Q: What does PBEsol give for a (010) slab of Ge2PtTi in Pmc21 (t_film = 12.9 Å)?
A: The WF is 4.87 eV.

Q: What does HSE06 give for Ga2InN6Sc3 in P1?
A: The mass density is 4.831 g/cc, the mean nearest-neighbour distance is 2.014 Å, the a is 5.837 Å, the b-axis length is 5.838 Å, the lattice parameter c is 5.853 Å and the average distance d_avg from In to the 4 nearest atoms is 2.157 Å.

Q: What does HSEsol give for a neutral B vacancy in B4Ir5Sc2 in Fmmm (33-atom host supercell)?
A: The DOS within ~0.4 eV of EF is 0.181 states/eV per atom.

Q: What does optB88-vdW give for Ga3B3NAs5 in P2?
A: The calculated HOMO-LUMO gap is 0.066 eV.